First-principles data

- GaNaO2 [#33]: HSE03 calculated lowest direct band-gap energy E_dir 4.396 eV
- Ir2LaGeSi [#107], (100) surface plane, 8.3 Å thick: vdW-DF3-opt2 DOS within ~0.2 eV of E_F 0.463 states/eV per atom
- TiO [#189], Rh at the Ti position (Rh_Ti) (3-fold site), 1 out of 18: GFN1-xTB (tight binding) DOS within ~0.4 eV of E_F 1.309 states/eV per atom
- ZnSnSeTe [#8]: rVV10 DOS within ~0.4 eV of E_F 0.074 states/eV per atom
- Cs2Cd2OSe2 [C2/m], P substituting for Se, 1 in 8: LDA total magnetic moment per cell 1 μ_B, largest atomic spin magnetic moment 0.492 μ_B
- akimotoite (MgSiO3), Ir at the Si position (Ir_Si), 1 out of 14: r²SCAN-L total magnetic moment per cell 0.999 μ_B, largest atomic spin magnetic moment 0.616 μ_B
- SnCrO2 [#194], Pb at the Sn position (Pb_Sn), 1 out of 8: r2SCAN DOS within ~0.4 eV of E_F 0.122 states/eV per atom, spin polarisation in the vicinity of the Fermi level 9.54 %, total magnetic moment per cell 23.84 μ_B, largest atomic spin magnetic moment 2.632 μ_B
- Zn3Ba4 [#166], neutral Ba vacancy (V_Ba) (7-fold site), 28-atom supercell: HSE06 DOS within ~0.4 eV of E_F 0.900 states/eV per atom
- beta-Cu4Ti, (100) surface plane, 8.9 Å thick: HSE06 vacuum work function 4.18 eV
- Hf5In [P-62m], (10-10) surface, 9.4 Å film: PBEsol surface energy γ 2.24 J m-2
- Bi2SrO6 [#193], neutral O vacancy (V_O), 36-atom supercell: MS0 calculated energy separation between the highest filled and lowest empty states 0.383 eV
- Au6Ag5Ge [Immm], (001) surface, 18.3 Å film: SG4 (remark: doubtful: it includes the strain energy of another functional's geometry) surface energy γ 1.17 J m-2
- pyrite-type FeTe2, (001) surface plane, 9.3 Å thick: PBEsol ionization potential 4.60 eV
- Ti4Co7Si6 [Im-3m]: PBEsol DOS within ~0.4 eV of E_F 0.734 states/eV per atom
- Co6Ti7 [#166], (10-11) surface plane, 12.5 Å thick: PBEsol surface energy γ 2.79 J m-2
- Au12CdMg19 [#149]: OFR2 (remark: doubtful) DOS within ~0.4 eV of E_F 0.329 states/eV per atom